First-principles data

| formula | symmetry | system | functional | remark | result |
|---|---|---|---|---|---|
| 2H-MoS2 | P6_3/mmc | pair made of a chlorine atom occupying a sulfur lattice site and a niobium atom occupying a molybdenum lattice site, 2H polytype, at the measured lattice, charge 0, atom: Mo with 5 S at 2.39 to 2.40 Å and 1 Cl at 2.47 Å, 2.5 Å from the defect | r²SCAN ΔSCF | such values missed their lab check, which had only other elements | Mo 3d core-level binding energy shift from the defect-free crystal 0.10 eV; Mo 3d initial-state CLS vs. defect-free bulk 0.14 eV; final-state relaxation contribution to the Mo 3d BE shift from the perfect-lattice value -0.04 eV |
| amorphous SiO2 on single-layer MoS2 | - | Mo atom (bonded to 5 S at 2.35 to 2.39 Å; 2.4 Å from the defect's centre; 3.0 Å into the monolayer MoS2 from the other interface) at an S vacancy (charge -1; spin moment 1 μB; 1.5 Å into the monolayer MoS2 from the interface) in a stack | PBEsol ΔSCF on HSE06+D3(BJ) geometries | atoms' shifts narrowly missed their lab check; one small model of the interface; the mean of any spin-split line; includes a wider rearrangement of the stack; atoms move off their sites | EB(Mo 3d, with defect) − EB(Mo 3d, same atom without defect) -0.73 eV |
| amorphous HfO2 on monolayer MoS2 | - | Mo atom (bonded to 5 S at 2.35 to 2.40 Å; 2.4 Å from the defect's centre; 3.0 Å into the monolayer MoS2 from the other interface) at an S vacancy (charge -1; spin moment 1 μB; 1.5 Å into the monolayer MoS2 from the interface) in a stack | HSE06 ΔSCF on HSE06+D3(BJ) geometries | atoms' shifts narrowly missed their lab check; one small model of the interface; the mean of any spin-split line | Mo 3d BE shift with respect to the mean line of pristine 1L MoS2 -0.87 eV |